{"compound": "Cs8TaNbAs2S6", "space_group": "R3", "method": "HSE06+D3", "calculated Eg (direct) [eV]": 2.68, "calculated band gap including spin-orbit coupling [eV]": 2.61, "density [g/cm3]": 4.21, "decomposition energy ΔEd (compound minus competing phases) [meV per atom]": 72}
{"compound": "GdNiO3", "space_group": "Pnma", "method": "r²SCAN+U", "density [g/cm3]": 8.08, "decomposition energy ΔEd (compound minus competing phases) [meV per atom]": -23}